r2SCAN predicts that Mg2BeN2 in I4/mmm has an energy of formation of -0.9 eV per atom.
r2SCAN predicts that Li4(OH)3Br in P21/m has a net moment of 0.0 μB per atom.